cubic RuFeCoGa (F-43m, cubic) / PBEsol+SOC / density of states within about 0.4 eV of the Fermi level 0.789 states/eV per atom / largest spin moment on one atom 2.740 μB / largest orbital moment on one atom, in size 0.067 μB
monoclinic Pd3Bi2Se2 (C2/m, monoclinic), -1.5% [001] uniaxial strain / vdW-DF / density of states within about 0.4 eV of the Fermi level 0.381 states/eV per atom / energy relative to the unstrained cell 0.720 meV/atom / uniaxial stress, positive in tension -0.656 GPa
orthorhombic Ni5In2 (Cccm, orthorhombic), (001) plane strained biaxially by +3%, remaining dimensions unchanged / r²SCAN+rVV10 / density of states within about 0.4 eV of the Fermi level 1.032 states/eV per atom / energy relative to the unstrained cell 25.30 meV/atom / mean in-plane stress, positive in tension 9.533 GPa
Ba7Bi3N2 (I4/mmm) / optB88-vdW / density of states within about 0.4 eV of the Fermi level 0.604 states/eV per atom
orthorhombic Nb3Mo13 (Amm2, orthorhombic) / DFT (PBEsol) / density of states within about 0.4 eV of the Fermi level 0.561 states/eV per atom
MgMnCu4Zn2 (P4/mmm) / SCAN / density of states within about 0.4 eV of the Fermi level 0.304 states/eV per atom / largest spin moment on one atom 3.948 μB
Cd4Hg3S2Se5 (R3m) / BEEF-vdW / density of states within about 0.4 eV of the Fermi level 0.382 states/eV per atom
VPt2S6 (R-3), no spin / mBEEF / density of states within about 0.4 eV of the Fermi level 0.758 states/eV per atom
monoclinic Ni2Se3S (C2/m, monoclinic), C2/m ordering, 42% unlike pairs / DFT-LDA / density of states within about 0.4 eV of the Fermi level 0.499 states/eV per atom
orthorhombic WCoGe (Pnma, orthorhombic) / DFT (r2SCAN) / density of states within about 0.4 eV of the Fermi level 0.642 states/eV per atom
tetragonal PtRhNiAl3 (I4/mmm, tetragonal) / HISS / density of states within about 0.4 eV of the Fermi level 0.249 states/eV per atom
monoclinic Sb2AsTe (C2/m, monoclinic), +4.5% shear, axes [010] and [100] / r²SCAN+SOC / density of states within about 0.4 eV of the Fermi level 0.531 states/eV per atom
tetragonal Rb3NiO2 (P4_2/mnm, tetragonal), ferromagnetic order / DFT (PBEsol) / density of states within about 0.4 eV of the Fermi level 0.469 states/eV per atom / spin polarisation near the Fermi level -98.28 % / largest spin moment on one atom 0.778 μB
orthorhombic Y3GaSe2 (Immm, orthorhombic) / DFT (r2SCAN) / density of states within about 0.4 eV of the Fermi level 0.241 states/eV per atom
tetragonal Ti4Ru2NiAl9 (P4mm, tetragonal), +3% [001] uniaxial strain / rMS-RPBEl / density of states within about 0.4 eV of the Fermi level 0.662 states/eV per atom
cubic Ag2ZnO4 (Fd-3m, cubic) / DFT-LDA (remark: doubtful: a missing or small moment may come from starting with too little spin, or none) / density of states within about 0.4 eV of the Fermi level 1.032 states/eV per atom
orthorhombic IrPtRh4Ni2Al8 (Imm2, orthorhombic), -4.5% [001] uniaxial strain, lateral dimensions fixed / DFT (r2SCAN) / density of states within about 0.4 eV of the Fermi level 0.443 states/eV per atom / uniaxial stress, positive in tension -18.37 GPa
orthorhombic Si2BiO3 (Cmcm, orthorhombic) / DFT-LDA / density of states within about 0.4 eV of the Fermi level 0.274 states/eV per atom
hexagonal Ni7CuIn4 (P-6m2, hexagonal) / r²SCAN+rVV10 / density of states within about 0.4 eV of the Fermi level 0.666 states/eV per atom
monoclinic Mo4Mn5CrNi2 (C2/m, monoclinic) / hybrid DFT (HSE06) / density of states within about 0.4 eV of the Fermi level 0.636 states/eV per atom / shear modulus (Hill average) 119.9 GPa / Young's modulus (Hill average) 317.6 GPa / Poisson's ratio (Hill average) 0.325 / longitudinal speed of sound in a polycrystal 6.943 km/s / transverse speed of sound in a polycrystal 3.537 km/s
orthorhombic VW3Se8 (Imm2, orthorhombic) / WC / density of states within about 0.4 eV of the Fermi level 0.308 states/eV per atom
triclinic Ti4S6TeSe (P1, triclinic), at the lattice parameters of Mo4S6TeSe / r²SCAN+D3(BJ) / density of states within about 0.4 eV of the Fermi level 0.465 states/eV per atom
tetragonal Ca4Al4P4CN3 (I4mm, tetragonal) / hybrid DFT (HSE06) / density of states within about 0.4 eV of the Fermi level 0.215 states/eV per atom
orthorhombic Ti6MoCu (Pmmm, orthorhombic) / r²SCAN+SOC / density of states within about 0.4 eV of the Fermi level 1.276 states/eV per atom / energy relative to the I4/mmm order 3.471 meV/atom